At the a learned potential, quasi-harmonic to first order, on a structure that the potential relaxed and DFT didn't level, LaPdSn in #44 shows a mean linear thermal expansivity at room temperature calculated with a machine-learned force field (MLFF) of 11.3 10⁻⁶/K, a mean linear thermal expansion coefficient from 300 to 1000 K predicted by a machine-learning potential of 11.5 10⁻⁶/K, an average Grüneisen parameter at room temperature from a machine-learning potential of 1.71, a thermal pressure coefficient at room temperature from a machine-learning potential of 2.88 MPa/K, an a-axis CTE at room temperature (MLIP) of 10.9 10⁻⁶/K and a coefficient of thermal expansion in the b direction at room temperature calculated with a machine learning interatomic potential of 13.9 10⁻⁶/K.

At the phonons alone in PBEsol, at 300 K level, MAX-phase Hf2SnN shows an electron mean free path λ (300 K) of 8.3 nm.

At the r²SCAN level, Y3PS3 in Pm-3m shows an E_form of -2.15 eV per atom.

According to r2SCAN+rVV10 with independent particles and HSE06's gap, at long wavelengths, CsSn2Br5 in #140 has a static birefringence Δn (IPA) of 0.089 and an independent-particle refractive index in the long-wavelength limit of 2.18.

According to r²SCAN, AcGaO in #63 has a magnetic moment per atom of 0.00 μB per atom.

According to r2SCAN+rVV10, Tl2PO3 in #61 has a density ρ of 7.52 g/cc, a signed distance to the hull of all other phases (positive above) of 34 meV atom⁻¹ and a cohesive energy E_c of 4.46 eV per atom.

At the r²SCAN level, CaMn2P2 in #164 shows an E_form of -0.99 eV per atom.

According to rev-vdW-DF2, HfBe2H2 in #191 has a magnetic moment per atom of 0.00 μB per atom.

At the PBE level, MoRu2Be in #225 shows a density ρ of 9.64 g/cc, a signed distance to the hull of all other phases (positive above) of 19 meV atom⁻¹, a cohesive energy E_c of 6.02 eV per atom and a total density of states (TDOS) at E_F of 0.20 per eV per atom.

According to r²SCAN, Sr3Nb6Si4O26 in #8 has a density ρ of 4.17 g/cc, a signed distance to the hull of all other phases (positive above) of 52 meV atom⁻¹ and a cohesive energy E_c of 6.55 eV per atom.

At the r²SCAN level, YAl2Si2 in #164 shows a density ρ of 3.31 g/cc, a signed distance to the hull of all other phases (positive above) of -13 meV atom⁻¹, a cohesive energy E_c of 4.55 eV per atom and a total density of states (TDOS) at E_F of 0.31 per eV per atom.

According to r2SCAN, quasi-harmonic to first order, Ag7Sn in #225 has a r2SCAN-calculated average linear thermal expansivity at room temperature of 22.2 10⁻⁶/K, a r2SCAN Grüneisen parameter γ at room temperature of 2.77 and a r2SCAN thermal pressure coefficient at room temperature of 6.26 MPa/K.

According to r²SCAN, NaCaAs in Pnma has an optical permittivity ε_opt of 7.54.

According to r²SCAN, TcSi in #198 has an E_form of -0.52 eV per atom.

At the PBEsol level, CaSn in Cmmm shows a density ρ of 4.89 g/cc and a total density of states (TDOS) at E_F of 0.33 per eV per atom.

At the r²SCAN level, MgInPb2 in P4/mmm shows a volume per atom of 27.4 A^3/atom.

At the r2SCAN+rVV10 level, SnICl in #11 shows a frequency of the lowest Γ-point optical mode of 23 1/cm, a highest Γ-point phonon frequency including LO–TO splitting of 268 1/cm and a minimum principal static dielectric constant ε_s,min of 7.43.

At the HSE06 level, Y2ONF in #164 shows a theoretical direct gap E_g^dir of 5.10 eV.

According to r2SCAN+rVV10, averaged at 300 K, CsCd4Sb2I3 in #115 has a ⟨m_h*⟩ of 0.52 m_0.

According to r2SCAN+rVV10, NaSn2F5 in #2 has a signed distance to the hull of all other phases (positive above) of 25 meV atom⁻¹.

At the r²SCAN level, Tl2Sb in Pnma shows a volume per atom of 32.0 A^3/atom.

At the HSE06+D3 level, BPS4 in #23 shows an E_form of -0.35 eV per atom.

According to r²SCAN, PbBiO2I in #107 has a magnetic moment per atom of 0.00 μB per atom.

According to r2SCAN, of the electrons alone, at long wavelengths, huntite-type YGa3(BO3)4 has an optical index n of 1.824 and an optical birefringence of 0.083.